Computed values

Compound & Space group & Case & Method & Remark & Result \\
\hline
Nb$_3$In & Pm$\bar{3}$n & r²SCAN geometry & HSE & the lattice has imaginary phonons at 295 K in one or more functionals & ρ₀λ product (constant mean free path approximation) 9.03 ×10⁻¹⁶ Ω m² \\
TiB & Pnma & r2SCAN structure, axes b < c < a & r²SCAN & - & ρ₀λ product along a (constant mean free path approximation) 18.2 ×10⁻¹⁶ Ω m²; resistivity–mean free path product for transport along b, constant-λ approximation 6.01 ×10⁻¹⁶ Ω m²; c-axis ρ₀λ figure of merit in the constant-mean-free-path approximation 15.6 ×10⁻¹⁶ Ω m²; ρ·λ (constant-MFP model, with ρ taken as 3/Tr σ) 10.5 ×10⁻¹⁶ Ω m² \\